Computed values

Calculations on ScIr2Ga in Fm-3m with optB86b-vdW yield an average DOS within approximately ±0.2 eV of the Fermi level of 0.110 states/eV per atom, a Voigt–Reuss–Hill shear modulus of 96.98 GPa, a Young's modulus (Voigt–Reuss–Hill average) of 251.5 GPa, an elastic stiffness c11 of 312.1 GPa, an elastic stiffness c12 of 152.9 GPa and an elastic stiffness c44 of 110.7 GPa. Calculations on YRh₂GaGe in P4/nmm with DFT (PBEsol) yield an average DOS within approximately ±0.2 eV of the Fermi level of 0.613 states/eV per atom. With DFT (r2SCAN), we obtain for orthorhombic nickel germanide (+3.6% [100]/[001] shear strain) an average DOS within approximately ±0.2 eV of the Fermi level of 0.303 states/eV per atom, a total energy per atom referenced to zero strain of 6.287 meV atom⁻¹ and a shearing stress of 4.207 GPa. Calculations on TiPt in P4/nmm with optB86b-vdW yield an average DOS within approximately ±0.2 eV of the Fermi level of 1.120 states/eV per atom and a mean Fermi speed of 3.228 10⁵ m/s. Calculations on Hf₃CrAl₂C₂ in P3m1 (keeping the Ti₃CrAl₂C₂ lattice) with BEEF-vdW yield an average DOS within approximately ±0.2 eV of the Fermi level of 0.401 states/eV per atom. Calculations on Ta5Al in C2/m (at 6 GPa) with AM05 yield an average DOS within approximately ±0.2 eV of the Fermi level of 0.802 states/eV per atom. With SG4, we obtain for Ba₂Cu₂PBiO in Cm an average DOS within approximately ±0.2 eV of the Fermi level of 0.629 states/eV per atom. With DFT (PBEsol), we obtain for Pd₂Ni₃In₃ in P6̄2m an average DOS within approximately ±0.2 eV of the Fermi level of 0.485 states/eV per atom. Calculations on AgCu₅P in P4/mmm with LAK yield an average DOS within approximately ±0.2 eV of the Fermi level of 0.305 states/eV per atom. Calculations on Mo2HfVN4 in R3m with DFT (r2SCAN) yield an average DOS within approximately ±0.2 eV of the Fermi level of 0.324 states/eV per atom, a spin polarisation in the vicinity of the Fermi level of -18.81 % and a highest spin moment of any atom of 1.351 μ_B. Calculations on Sn₆GeSi₃ in R3m with TPSS (remark: doubtful: the k-mesh, or the interpolation on it, may be too coarse) yield an average DOS within approximately ±0.2 eV of the Fermi level of 0.110 states/eV per atom. Calculations on TiNbZn₄ in F4̄3m ((001) plane strained biaxially by -4.5%) with DFT (PBEsol) yield an average DOS within approximately ±0.2 eV of the Fermi level of 0.971 states/eV per atom, a total energy per atom referenced to zero strain of 56.49 meV atom⁻¹ and a mean in-plane stress (negative in compression) of -14.68 GPa.